Calculated properties

Crystal & Symmetry & Functional & Result \\
\hline
K₂O₇Ti₃(001) surface & P2₁/m, #11 & r2SCAN meta-GGA & ionisation energy 3.81 eV \\
IrPt₃Sb₄ & P3̄m1, #164 & r2SCAN meta-GGA & mean atomic volume 20.5 A^3/atom \\